First-principles data

RPBE on r2SCAN+rVV10 geometries gives single Mn atom on free-standing monolayer 1H-WS$_{2}$ with a single W vacancy (remark: the same calculation in r2SCAN+rVV10 missed its lab check) a maximum binding energy over all sites, relative to the free atom (positive = bound) of 7.85 eV and an energy at the most stable site relative to an adatom on the pristine sheet of -7.90 eV.
RPBE on r2SCAN+rVV10 geometries gives Cr adatom on freestanding h-BN monolayer with one B vacancy and 3 O substituents on its rim (remark: the same calculation in r2SCAN+rVV10 missed its lab check) a maximum binding energy over all sites, relative to the free atom (positive = bound) of -0.22 eV, an energy at the top of the pass-through barrier, relative to the atom far from the sheet of 2.54 eV, an energy at the most stable site relative to an adatom on the pristine sheet of 0.08 eV and a relative energy of the pass-through transition state (zero: adatom on pristine sheet) of 2.41 eV.
r2SCAN+rVV10 gives one Sb atom on defect-free freestanding single-layer 1H-MoTe$_{2}$ (remark: this method missed its lab check) a maximum binding energy over all sites, relative to the free atom (positive = bound) of 0.41 eV, an energy at the top of the pass-through barrier, relative to the atom far from the sheet of 2.47 eV, an energy at the most stable site relative to bulk Sb of 2.39 eV and a ΔE$_{TS}$ for passing through the sheet (ref. bulk Sb) of 5.26 eV.
r2SCAN gives the substitutional Ru-P pair (both on Cu sites) in Cu (space group Fm$\bar{3}$m, cubic) (108-atom host supercell) (remark: this method missed its lab check on indium's pairs in Cu and Ag) a binding energy E$_{b}$ in the most energetically favorable arrangement identified (positive values indicate attraction) of 0.374 eV.
HSE06+rVV10 on r2SCAN+rVV10 geometries predicts that Ru/1H-MoS$_{2}$ free-standing monolayer with a four-S vacancy cluster made of two adjacent empty columns (one Ru atom) (remark: the same calculation in r2SCAN+rVV10 missed its lab check) has a maximum binding energy over all sites, relative to the free atom (positive = bound) of 4.89 eV, an energy at the top of the pass-through barrier, relative to the atom far from the sheet of -3.54 eV, an energy at the most stable site relative to an adatom on the pristine sheet of -2.39 eV and a relative energy of the pass-through transition state (zero: adatom on pristine sheet) of -1.05 eV.
r2SCAN+rVV10 predicts that one V atom on free-standing graphene with a hexavacancy (one ring removed) (remark: this method missed its lab check) has a maximum binding energy over all sites, relative to the free atom (positive = bound) of 7.14 eV, an energy at the most stable site relative to bulk V of -2.23 eV and an energy at the most stable site relative to an adatom on the pristine sheet of -6.06 eV.
rev-vdW-DF2 on r2SCAN+rVV10 geometries gives one Re atom on defect-free freestanding single-layer 1H-MoS$_{2}$ (remark: the same calculation in r2SCAN+rVV10 missed its lab check; a second code binds it more weakly; a lower state that displaces an atom of the sheet isn't counted) a maximum binding energy over all sites, relative to the free atom (positive = bound) of 2.83 eV.
HSE06+rVV10 on r2SCAN+rVV10 geometries predicts that one Ir atom on unsupported 1H-MoS$_{2}$ monolayer with three S columns removed around a single ring (remark: the same calculation in r2SCAN+rVV10 missed its lab check) has a maximum binding energy over all sites, relative to the free atom (positive = bound) of 6.73 eV and an energy at the most stable site relative to an adatom on the pristine sheet of -3.70 eV.
HSE06+rVV10 on r2SCAN+rVV10 geometries predicts that single Ir atom on suspended pristine single-layer 1H-WSe$_{2}$, 6% biaxial tension applied (remark: the same calculation in r2SCAN+rVV10 missed its lab check) has a maximum binding energy over all sites, relative to the free atom (positive = bound) of 6.12 eV and an energy at the top of the pass-through barrier, relative to the atom far from the sheet of -4.23 eV.
rev-vdW-DF2 on r2SCAN+rVV10 geometries gives W adatom on a free-standing InSe monolayer containing a single top-layer Se vacancy (remark: the same calculation in r2SCAN+rVV10 missed its lab check) a maximum binding energy over all sites, relative to the free atom (positive = bound) of 5.85 eV and an energy at the most stable site relative to an adatom on the pristine sheet of -4.28 eV.
RPBE on r2SCAN+rVV10 geometries predicts that single Cr atom on free-standing monolayer 1H-MoSe$_{2}$ with a single Mo vacancy (remark: the same calculation in r2SCAN+rVV10 missed its lab check) has a maximum binding energy over all sites, relative to the free atom (positive = bound) of 8.59 eV and an energy at the most stable site relative to an adatom on the pristine sheet of -7.95 eV.
RPBE on rescaled r2SCAN geometries gives the O-P pair (interstitial O and P on Al's site) in Al (space group Fm-3m) (108-site supercell) (remark: not checked against measurements; takes r2SCAN's k-mesh correction, which is too large for this functional) a binding energy E$_{b}$ in the most energetically favorable arrangement identified (positive values indicate attraction) of 0.117 eV.
rev-vdW-DF2 on r2SCAN+rVV10 geometries gives one Ta atom on free-standing monolayer 1T-TiS2 with one S vacancy in the upper face (remark: the same calculation in r2SCAN+rVV10 missed its lab check; the atom pulls one of the sheet's from its place) a maximum binding energy over all sites, relative to the free atom (positive = bound) of 7.00 eV, an energy at the top of the pass-through barrier, relative to the atom far from the sheet of -5.38 eV, an energy at the most stable site relative to an adatom on the pristine sheet of -0.27 eV and a relative energy of the pass-through transition state (zero: adatom on pristine sheet) of 1.36 eV.
rev-vdW-DF2 on r2SCAN+rVV10 geometries predicts that one W atom on free-standing monolayer h-BN with a single B vacancy, at 4% biaxial tension (remark: the same calculation in r2SCAN+rVV10 missed its lab check) has a maximum binding energy over all sites, relative to the free atom (positive = bound) of 11.06 eV, an energy at the top of the pass-through barrier, relative to the atom far from the sheet of -10.61 eV, an energy at the most stable site relative to an adatom on the pristine sheet of -10.62 eV and a relative energy of the pass-through transition state (zero: adatom on pristine sheet) of -10.17 eV.
r2SCAN predicts that the H-N interstitial pair in Ta (space group Im$\bar{3}$m, cubic) (108-site supercell, H–N distance 2.57 Å, 2 shared host neighbors, H coordinated by 4 Ta and N by 6 Ta) (remark: not checked against measurements) has an E$_{b}$ (positive if bound) of -0.081 eV.
HSE06+rVV10 on r2SCAN+rVV10 geometries gives single Ti atom on freestanding pristine monolayer GaSe (remark: the same calculation in r2SCAN+rVV10 missed its lab check; a lower state that displaces an atom of the sheet isn't counted) a maximum binding energy over all sites, relative to the free atom (positive = bound) of 2.31 eV.